Calculated properties

ordered MgSe$_{0.5}$Te$_{0.5}$ (No. 160)
functional: PBEsol
formation energy: -0.99 eV/atom

Ga2AlNP2 (Imm2)
functional: PBEsol
formation energy: -0.45 eV/atom

SnPdBa (No. 194)
functional: MACE-MPA-0 (machine-learned potential)
volume: 31.4 A^3/atom

MnK$_2$I$_5$Br (No. 107), same cell size and shape as Rb$_2$MnI$_5$Br
functional: PBEsol
remark: without LO-TO splitting
highest Γ-point phonon frequency: 243 cm-1

K$_2$TeBr$_4$I$_2$ (No. 87)
functional: PBEsol
C13: 9.95 GPa
C33: 23.94 GPa
C44: 6.36 GPa
ν$_{VRH}$: 0.298
isotropic aggregate V$_P$: 2.137 km/s
polycrystalline shear wave velocity: 1.147 km/s

B$_2$AsN (No. 115), (001)-plane biaxial strain: +1.5%, cell clamped out of plane
functional: r²SCAN+D3(BJ)-ATM
E$_{strain}$: 6.457 meV per atom
average of the two in-plane principal stresses (tension taken as positive): 7.028 GPa

CdAlGaSe3Te (P1), +1.5% biaxial strain in the (100) plane
functional: PBEsol
E$_{strain}$: 2.482 meV per atom
average of the two in-plane principal stresses (tension taken as positive): 0.966 GPa

Pb$_4$SnSeTe$_4$ (No. 12)
functional: GFN1-xTB (tight binding)
volume: 28.1 A^3/atom